We ran DFT-r2SCAN on Pd5CdAs (P4/mmm, No. 123) and found that its intensity reflection coefficient at 450 nm is 58 %, its intensity reflection coefficient at 550 nm is 61 %, its intensity reflection coefficient at 633 nm is 60 % and its intensity reflection coefficient at 650 nm is 60 %.
When antiperovskite La3PbC is calculated with DFT-r2SCAN, the intensity reflection coefficient at 450 nm is 45 %, the intensity reflection coefficient at 550 nm is 43 %, the intensity reflection coefficient at 633 nm is 42 % and the intensity reflection coefficient at 650 nm is 43 %.
We ran DFT-r2SCAN on TiTa3C4 (Pm-3m) and found that its intensity reflection coefficient at 450 nm is 30 %, its intensity reflection coefficient at 550 nm is 37 %, its intensity reflection coefficient at 633 nm is 50 % and its intensity reflection coefficient at 650 nm is 53 %.
When Ag3GeF6 (Pnnm, No. 58) is calculated with DFT-r2SCAN, the intensity reflection coefficient at 450 nm is 17 %, the intensity reflection coefficient at 550 nm is 12 %, the intensity reflection coefficient at 633 nm is 8 % and the intensity reflection coefficient at 650 nm is 8 %.